Computed values

Crystal, Space group, Theory, Energy of mixing from CaTlInBr4 and CaTlInCl4 in the Cm structure [meV/atom]
CaTlInBr3Cl, Cm, optPBE-vdW, 7.956